Crystal & Symmetry & System & Method & Remark & Result \\
\hline
D022 tantalum trialuminide & - & - & DFT (PBEsol) & - & lowest optical phonon at the zone centre (negative if imaginary) 162.8 cm⁻¹ \\
SnGe3Te4 & R-3m & - & DFT (PBE) & - & lowest optical phonon at the zone centre (negative if imaginary) -85.56 cm⁻¹ \\
tungsten trioxide & Pm-3m & biaxially strained by -1% in the (110) plane & PET-OMAD-S (machine-learned potential) & - & lowest optical phonon at the zone centre (negative if imaginary) -200.1 cm⁻¹ \\
Cs2TiF6 & P-3m1 & -1.5% biaxial strain in the (0001) plane & DFT (PBEsol) & - & lowest optical phonon at the zone centre (negative if imaginary) 53.12 cm⁻¹; mean electronic relative permittivity 2.504; long-wavelength refractive index (mean over directions) 1.583; birefringence (extraordinary less ordinary index) -0.032 \\
CuSe & P42/mmc & - & PBE+D4 & - & lowest optical phonon at the zone centre (negative if imaginary) 94.54 cm⁻¹ \\
wurtzite SiGe & - & - & BLYP & - & lowest optical phonon at the zone centre (negative if imaginary) 77.92 cm⁻¹ \\
TiHf2Se6 & Immm & - & MACE-MPA-0 (machine-learned potential) & doubtful: it relaxed to a cell whose proportions differ from the given one's by over 8% & lowest optical phonon at the zone centre (negative if imaginary) 40.02 cm⁻¹ \\
Zn2SeTe & R3m & biaxially strained by +0.5% in the (0001) plane & PET-OMat-S (machine-learned potential) & - & lowest optical phonon at the zone centre (negative if imaginary) 43.34 cm⁻¹ \\